Simulation summary

tetragonal Sn4ZnSe5 (I4) was studied in r2SCAN, where its electron effective mass equals 0.24 m_e.
Within AM05, monoclinic Ca3Hf2ZrN6 (C2/m) (remark: doubtful) is found to have an electron effective mass of 0.25 m_e.
Within r2SCAN, tetragonal ordered Mg0.8Zn0.2O (I4/mmm) is found to have an electron effective mass of 0.38 m_e.
Within PBEsol, rhombohedral cesium hexafluoroiodate(V) (CsIF6) (R-3m) is found to have an electron effective mass of 2.39 m_e.
rhombohedral Mg2AlBiO6 (R3) was studied in r2SCAN, where its electron effective mass equals 0.43 m_e.
Lu2O2S (P63/mmc) was studied in r2SCAN (remark: doubtful), where its electron effective mass equals 0.50 m_e.
orthorhombic ordered Cd0.25Zn0.75Te0.5Se0.5 (Amm2) was studied in PBEsol, where its electron effective mass equals 0.07 m_e.
Within r2SCAN, tetragonal KMg4SbBi2 (P4/mmm) is found to have an electron effective mass of 0.40 m_e.